* the reaction CH3CH(CH3)OH* → CH3CH(CH2)OH* + H* on Rh(111) precovered with 1.9 acac per nm², 1.57 nm² cell, acac: acetylacetonate: rev-vdW-DF2 C-H distance in the transition state (breaking bond) 1.52 Å, magnitude of the transition state's imaginary frequency (rigid slab) 944 cm-1, net Bader charge on the adsorbate in the transition state 0.04 e, zero-point correction to the forward barrier -0.16 eV
* elementary step CH₂NH* → CHNH* + H* on D0₂₃-type ZrAl₃(110) with Al termination: rev-vdW-DF2 C-H distance in the transition state (breaking bond) 1.60 Å, magnitude of the transition state's imaginary frequency (rigid slab) 787 cm-1, net Bader charge on the adsorbate in the transition state -1.91 e, zero-point correction to the forward barrier -0.16 eV
* surface reaction CHCCC_ads → CCCC_ads + H_ads on RuAl(110), Al/Ru termination: rev-vdW-DF2 C-H distance in the transition state (breaking bond) 1.56 Å, magnitude of the transition state's imaginary frequency (rigid slab) 906 cm-1, net Bader charge on the adsorbate in the transition state -1.90 e, zero-point correction to the forward barrier -0.13 eV
* the reaction Ni(CH2CHCH2)(Cp)* → Ni(CH2CCH2)(Cp)* + H* on Si-terminated NiSi2(111) precovered with 5.2 I per nm², 1.15 nm² cell: rev-vdW-DF2 C-H distance in the transition state (breaking bond) 1.82 Å, magnitude of the transition state's imaginary frequency (rigid slab) 597 cm-1, net Bader charge on the adsorbate in the transition state -1.03 e, zero-point correction to the forward barrier -0.25 eV
* cod(ads) + O(ads) → cyclo[CH₂CH₂CHCHCH₂CHCHCH](ads) + OH(ads) on Ir(100), cod: 1,5-cyclooctadiene: rev-vdW-DF2 C-H distance in the transition state (breaking bond) 1.30 Å, H-O distance in the transition state (forming bond) 1.27 Å, magnitude of the transition state's imaginary frequency (rigid slab) 1030 cm-1, net Bader charge on the adsorbate in the transition state -0.63 e, zero-point correction to the forward barrier -0.14 eV
* the reaction CH3N(CH2)CH2* → CH3N(CH)CH2* + H* on Pt(111): rev-vdW-DF2 C-H distance in the transition state (breaking bond) 1.39 Å, magnitude of the transition state's imaginary frequency (rigid slab) 653 cm-1, net Bader charge on the adsorbate in the transition state 0.23 e, zero-point correction to the forward barrier -0.20 eV
* H loss from adsorbed CH₃CH₂I to give CH₂CH₂I* and H* on Mo(110) after preadsorption of 2.3 C5H5 per nm², 1.75 nm² cell: rev-vdW-DF2 (remark: the saddle is mainly another motion than the bond's breaking; further bonds break past the saddle) C-H distance in the transition state (breaking bond) 1.16 Å, magnitude of the transition state's imaginary frequency (rigid slab) 57 cm-1, net Bader charge on the adsorbate in the transition state -0.42 e, zero-point correction to the forward barrier -0.08 eV
* the reaction Ru(C6H6)(tmm)* → Ru(cyclo[CCHCHCHCHCH])(tmm)* + H* on Ru(0001) precovered with 10.1 H per nm², 1.59 nm² cell, tmm: trimethylenemethane: rev-vdW-DF2 (remark: the barrier may be too high, as the path starts above the reactants' lowest state; the search may have missed a lower arrangement of the layer) C-H distance in the transition state (breaking bond) 1.55 Å, magnitude of the transition state's imaginary frequency (rigid slab) 814 cm-1, net Bader charge on the adsorbate in the transition state -0.14 e, zero-point correction to the forward barrier -0.13 eV